* α-cristobalite SiO2(101) with 4.9 single silanols per nm², C atom (in a molecule with no bond to the surface; bonded to 2 H, O and C; one of 4 alike) of intact adsorbed Si(OEt)4, coverage 0.61 per nm²: r2SCAN on r2SCAN+rVV10 geometries ground-state q_Bader(C) 0.51 e, Q_Bader of C (final state, incl. core-hole charge) -0.59 e, increase in the adsorbate's Bader electron population with the core hole (an overestimate of the charge transfer) 0.04, initial-state C 1s CLS range over like atoms (max − min) 0.32 eV
* OH-terminated m-HfO2(-111) (terminal OH: 2.3 nm⁻², bridging OH: 2.3 nm⁻²), C atom (bonded to 2 H, C and Ru; one of 2 alike) of intact adsorbed tricarbonyl(2,3-dimethylbutadiene)ruthenium, surface coverage 0.76 nm⁻²: r2SCAN on r2SCAN+rVV10 geometries ground-state q_Bader(C) -0.20 e, Q_Bader of C (final state, incl. core-hole charge) -1.19 e, increase in the adsorbate's Bader electron population with the core hole (an overestimate of the charge transfer) 0.07
* TiN(111) covered by 2/3 ML O + 1/3 ML OH, both on the N sites that continue the bulk lattice, C atom (in C7H18NSi, which has no bond to the surface; bonded to 3 H and Si; C-Si 1.85 Å; one of 2 alike) of reacted trimethyl(pyrrolidino)silane (turned into C7H18NSi (with H from the slab, with no bond to the surface)), surface coverage 1.08 nm⁻²: r2SCAN on r2SCAN+rVV10 geometries (remark: an idealized termination; other products may be lower; the hole is probably overscreened in this small cell; a charge-transfer final state, so the main line may lie higher) Q_Bader of C (final state, incl. core-hole charge) -1.53 e, increase in the adsorbate's Bader electron population with the core hole (an overestimate of the charge transfer) 0.65
* clean a-InGaZnO4 slab, C atom (in CHO2; bonded to H and 2 O) of reacted HCOOH (split into CHO2 (on In and Zn) and H (on O)), surface coverage 0.86 nm⁻²: r2SCAN on r2SCAN+rVV10 geometries (remark: one small patch, and a learned potential made the glass; other products may be lower) ground-state q_Bader(C) 1.70 e